DFT results

| Crystal | System | Theory | Remark | Quadrupole coupling C_Q of ¹⁷O [MHz] |
|---|---|---|---|---|
| amorphous InGaZnO4 | O atom (bonded to 1 In, 1 Ga and 1 Zn; 3.54 Å from the defect) at interstitial H (charge +1; as a hydroxyl; nearest metals Ga at 2.5 Å, Zn at 2.5 Å, Zn at 2.7 Å, Ga at 2.8 Å and Ga at 3.0 Å) | HSE06 on r2SCAN geometries | such values missed their lab check; a learned potential made the glass; includes a lasting rearrangement of the glass | 5.86 |